{"compound": "tetragonal calcium dicarbide", "method": "r²SCAN", "formation energy [eV per atom]": -0.21, "lab value": "formation enthalpy = -59.8 kJ/mol (298 K)"}
{"compound": "trigonal hafnium tantalum carbide HfTa2C3", "space_group": "P-3m1", "method": "PBEsol", "formation energy [eV per atom]": -0.81}
{"compound": "marcasite-type ruthenium ditelluride", "space_group": "Pnnm", "method": "PBEsol", "remark": "doubtful: it includes the strain energy of another functional's geometry", "formation energy [eV per atom]": -0.34, "lab value": "RuTe2 (pyrite type, Pa-3): formation enthalpy = -179 kJ/mol (298 K)"}
{"compound": "orthorhombic SnGeSe2", "space_group": "Pmc21", "method": "PET-OMat-S (machine-learned potential)", "remark": "doubtful: it includes the strain energy of another functional's geometry", "formation energy [eV per atom]": -0.33}
{"compound": "BiSbS3", "space_group": "R3m", "method": "r2SCAN+rVV10", "remark": "doubtful: it includes the strain energy of another functional's geometry", "formation energy [eV per atom]": -0.38}
{"compound": "orthorhombic TiHfSrBaO6", "space_group": "Pmmm", "method": "r²SCAN", "formation energy [eV per atom]": -3.52}
{"compound": "rhombohedral magnesium mercury selenide MgHgSe2", "space_group": "R3m", "method": "rVV10", "remark": "doubtful: it includes the strain energy of another functional's geometry", "formation energy [eV per atom]": -0.67}
{"compound": "tetragonal barium calcium tungsten oxide", "space_group": "I4/m", "method": "r2SCAN+rVV10", "formation energy [eV per atom]": -3.14}
{"compound": "tetragonal TaAsO5", "space_group": "P4/nmm", "method": "SevenNet-0 (machine-learned potential)", "formation energy [eV per atom]": -2.04}
{"compound": "monoclinic HfIn5ScMgO12", "space_group": "C2", "method": "MACE-MPA-0+D3(BJ) (machine-learned potential)", "formation energy [eV per atom]": -2.25}
{"compound": "monoclinic hafnium titanium sulfide Hf2TiS6", "space_group": "C2/m", "method": "PBEsol", "remark": "doubtful: it includes the strain energy of another functional's geometry", "formation energy [eV per atom]": -1.58}
{"compound": "HfZr", "space_group": "P-6m2", "method": "r2SCAN+rVV10", "remark": "doubtful: it includes the strain energy of another functional's geometry", "formation energy [eV per atom]": 0.00}
{"compound": "orthorhombic AuPb4 intermetallic", "space_group": "Ccce", "method": "PET-MAD-S 1.6 (machine-learned potential)", "formation energy [eV per atom]": -0.06}
{"compound": "PtSeTe", "space_group": "P-3m1", "method": "PBEsol", "formation energy [eV per atom]": -0.39}
{"compound": "rhombohedral SnGeSeTe", "space_group": "R3m", "method": "r²SCAN", "remark": "doubtful: it includes the strain energy of another functional's geometry", "formation energy [eV per atom]": -0.21}
{"compound": "tetragonal Co2NiAl intermetallic", "space_group": "I4/mmm", "method": "PBE", "formation energy [eV per atom]": -0.25}